Crystal; Symmetry; System; Method; Remark; Result
Y2IrSi; Amm2, No. 38; (010) face, film 4.1 angstroms in thickness; hybrid DFT (HSE06); -; electron work function 2.86 eV
PdAgS4; P2/c; neutral S-on-Pd antisite, 24-atom cell, from the pure elements; WC; doubtful: it includes the strain energy of another functional's geometry; energy of formation 1.28 eV
Pd2GeO6; C2/m; sheet, 3 layers; rVV10; -; electron affinity 6.80 eV
ScAuAgGa; F-43m; (110) surface, 6.9 Å film; hybrid DFT (HSE06); -; calculated electronic band gap 0.00 eV
Mg6La3Zn3AsP8; P31m, No. 157; close dopant pair; DFT-PBEsol; doubtful: the cell, or its vacuum, may be too small for this result; E_int of the pair (< 0 for attraction) 0.016 eV
MnFe2CuTe4; P-42m, No. 111; -; MACE-MPA-0 (machine-learned potential); "not the ground state; doubtful: it relaxed to a cell whose proportions differ from the given one's by over 8%"; enthalpy of formation -0.04 eV/atom
TaNbNi2Si4; P4mm, No. 99; -; DFT-PBEsol; -; V/N 13.5 Å³/atom
Zr2FeSi2; P4/mbm, No. 127; -; r2SCAN+rVV10; -; V/N 15.8 Å³/atom
Rb2CdSbH; P2_1/m, No. 11; (010) face, film 7.1 angstroms in thickness; PET-OMat-S (machine-learned potential); -; surface formation energy 0.24 J m-2
Fe3Co7; P-6m2; -; DFT (r2SCAN); -; enthalpy of formation 0.06 eV/atom
Cu3Si2; R-3m; (0001) surface, 9.8 Å film; AM05; doubtful: it includes the strain energy of another functional's geometry; surface formation energy 2.05 J m-2
TiSi2C3; P3m1, No. 156; substitutional Zr impurity at the Ti site (Zr_Ti), 1 in every 9 substituted; DFT (LDA); doubtful: it includes the strain energy of another functional's geometry; substitutional energy 0.49 eV
CdHgS2; P-4m2, No. 115; (100) face, film 10.4 angstroms in thickness; HISS; -; ionization potential (IP) 6.59 eV
Mo3VSeTe7; P3m1, No. 156; substitutional I impurity at the Te site (I_Te) (site 6 of 7), 1 in every 21 substituted; TM; doubtful: it includes the strain energy of another functional's geometry; substitutional energy -0.06 eV
Hf4TaC5; R-3m, No. 166; neutral C vacancy (V_C) (site 1 of 3), periodic cell with 30 atoms; DFT-PBEsol; -; DOS near EF (about ±0.4 eV) 0.223 states/eV per atom
Ag4Cl3Br; I-42m; Te substituting for Cl (site 2 of 2), 1 in 12; MS-B86bl; doubtful: it includes the strain energy of another functional's geometry; substitutional energy 1.17 eV
InAlPSb; R3m, No. 160; (11-20) face, film 4.2 angstroms in thickness; DFT (LDA); -; ionization potential (IP) 5.53 eV
Ru6Pt; C2/m, No. 12; (100) face, film 4.4 angstroms in thickness; DFT (r2SCAN); -; DOS near EF (about ±0.2 eV) 1.512 states/eV per atom
Cu3NiTe4; P-43m; P substituting for Te, 1 in 16; DFT (r2SCAN); -; substitutional energy 0.37 eV
Ni2B (dinickel boride); Pnma, No. 62; neutral native B interstitial (B_i), 24-atom simulation cell, Ni-rich chemical potentials; r2SCAN+rVV10; doubtful: it includes the strain energy of another functional's geometry; energy of formation 1.52 eV
La2Ir4GeAs3; P-4m2, No. 115; -; vdW-DF-C09; -; DOS near EF (about ±0.4 eV) 0.552 states/eV per atom
SnSi3CGe3; R3m; (11-20) surface, 9.6 Å film; DFT (r2SCAN); -; surface formation energy 1.29 J m-2
Pd9Au2Zn; P4/mmm, No. 123; neutral antisite Pd on the Au sublattice (Pd_Au), 24 atoms per supercell, pure elements as reference; DFT (r2SCAN); doubtful; energy of formation 0.23 eV
Au6CuAl2; Fmmm, No. 69; (001) face, film 18.6 angstroms in thickness; hybrid DFT (HSE06); -; DOS near EF (about ±0.2 eV) 0.236 states/eV per atom